[r²SCAN] Sb2O3 (R-3c): net magnetization = 0.00 Bohr magnetons per atom
[r2SCAN with HSE06 band edges] InGaAs2(110) covered by Nb (remark: this method failed a lab check: a barrier's change between two contacts on one III–V crystal; this method failed a lab check: a barrier's change between two nitrides or other such compounds on Si or Ge): barrier height Φ_Bn = -0.0926 eV, barrier height Φ_Bp = 0.612 eV
[r2SCAN+rVV10 with HSE06 band edges] monolayer PdSe2 on Nb2CS2 (remark: this method failed a lab check: a barrier's change between two contacts, against spectra): barrier height Φ_Bn = 1.73 eV, barrier height Φ_Bp = 0.511 eV
[r2SCAN+rVV10] R-3m KYS2(10-11) on Fd-3m C(100): closest atomic contact across the interface = 1.71 Å
[r²SCAN] Tl on BeTe(001): interface energy E_int = 0.172 J/m²
[r2SCAN+rVV10 with HSE06 band edges] Fm-3m MgO(100) grown on P42/mnm FeGa3(001), fit 3: valence-band offset (MgO minus FeGa3) = -3.39 eV, conduction-band offset (MgO minus FeGa3) = 2.38 eV
[r2SCAN+rVV10] Fd-3m NdPt2(111)/P63mc AlN(11-20) interface: closest atomic contact across the interface = 2.17 Å, dipole potential step across the interface = 0.225 eV
[r2SCAN+rVV10] P63/mmc Ti(0001)/P63/mmc Sc2O2S(0001) interface (remark: this method failed a lab check: work of separation): ideal work of separation = 2.06 J/m²
[r2SCAN+rVV10] F-43m CdSe(110)/Fm-3m PbSe(110) interface: ideal work of separation = 0.792 J/m², closest atomic contact across the interface = 2.68 Å, dipole potential step across the interface = 0.473 eV
[r2SCAN+rVV10] F-43m InP(110) on P42/mnm MgH2(101), fit 2: ideal work of separation = 0.780 J/m², closest atomic contact across the interface = 1.82 Å, dipole potential step across the interface = 0.726 eV
[r2SCAN+rVV10] Fm-3m Cu(111)/R-3c Al2O3(0001) interface, fit 2 (remark: this method failed a lab check: work of separation): ideal work of separation = 1.15 J/m²
[r²SCAN] barium thorium nitride BaThN2 (P63/mmc): density = 8.40 g/cm3, energy relative to competing phases = -91 meV per atom, cohesive energy of the solid = 5.80 eV/atom